Al4FeMn (No. 123) by r2SCAN meta-GGA -> mean Bader charge (Mn) -1.05 e, mean Bader charge (Fe) -2.42 e, mean Bader charge (Al) 0.87 e
ZrPt2Cu (Pmmn) by r2SCAN meta-GGA -> mean Bader charge (Zr) 1.87 e, mean Bader charge (Pt) -0.97 e, mean Bader charge (Cu) 0.07 e
Sc2Pt3Si5 (Ibam) by r2SCAN meta-GGA -> mean Bader charge (Sc) 1.64 e, mean Bader charge (Pt) -2.25 e, mean Bader charge (Si) 0.69 e
BaCuZn2 (R3m) by r2SCAN meta-GGA -> mean Bader charge (Ba) 1.14 e, mean Bader charge (Cu) -0.52 e, mean Bader charge (Zn) -0.31 e
C18H18ClN3O4 (P1) by r²SCAN+rVV10 -> mean Bader charge (C) 0.31 e, mean Bader charge (H) 0.14 e, mean Bader charge (O) -1.22 e, mean Bader charge (N) -0.99 e, mean Bader charge (Cl) -0.23 e
ZnMg6Sr2 (No. 12) by r2SCAN meta-GGA -> mean Bader charge (Sr) 1.22 e, mean Bader charge (Mg) -0.03 e, mean Bader charge (Zn) -2.29 e
Au4NbTi (No. 123) by r2SCAN meta-GGA -> mean Bader charge (Ti) 1.43 e, mean Bader charge (Nb) 1.17 e, mean Bader charge (Au) -0.65 e
Pt3Hf7 (No. 186) by r2SCAN meta-GGA -> mean Bader charge (Hf) 1.16 e, mean Bader charge (Pt) -2.71 e
PtMg4Y (No. 51) by r2SCAN meta-GGA -> mean Bader charge (Y) 1.35 e, mean Bader charge (Mg) 0.84 e, mean Bader charge (Pt) -4.52 e
AlY4Se2 (No. 63) by r²SCAN+rVV10 -> mean Bader charge (Y) 1.40 e, mean Bader charge (Al) -2.20 e, mean Bader charge (Se) -1.71 e
C3H8N10O (No. 2) by r²SCAN+rVV10 -> mean Bader charge (C) 1.55 e, mean Bader charge (H) 0.45 e, mean Bader charge (O) -1.30 e, mean Bader charge (N) -0.70 e
Ba2La4Sb3N2 (I4/mmm) by r²SCAN+rVV10 -> mean Bader charge (Ba) 1.31 e, mean Bader charge (La) 1.57 e, mean Bader charge (Sb) -1.79 e, mean Bader charge (N) -1.77 e